compound & symmetry & case & functional & remark & top zone-centre optical mode [cm^-1] \\
\hline
Ag2InGaO4 & Pmma & - & PET-OMat-S (machine-learned potential) & without LO-TO splitting & 623 \\
BiZrSe & Immm, no. 71 & constrained to the ZrSbSe lattice & LDA & without LO-TO splitting & 242 \\